In$_{3}$AlSe$_{6}$ (R3) / DFT-HSE06 / computed band gap 0.50 eV